Calculated properties

Sc-Ni-Al compound Sc₂Ni₂Al [Immm] by r2SCAN meta-GGA -> closest Ni–Ni contact distance 2.38 Å, Ni–Al nearest-neighbor distance 2.47 Å, Sc–Ni nearest-neighbor distance 2.64 Å